DFT results

At the HSE06+D3 level, In₂GeTe [I-42d] shows a net magnetic moment of 0.00 μB per atom.